Computed values

LDA on r2SCAN+rVV10 geometries predicts that a free-standing (100) film of 6 cation layers cut from β (C2/m) Ga2O3 (indexed on a 12.2 × 3.0 × 5.8 Å cell, 2×1 cell, bare, doped with 2 N for O and 1 O vacancy per 35 Å² cell, dopants in the second cation layer) (remark: not checked against measurements) has a N solution energy E_sol (NH₃ as source, H₂O as by-product) of 2.532 eV per N and a vacuum-level step change ΔΔE_vac (doped minus undoped, dopant side minus opposite side) of -1.12 eV.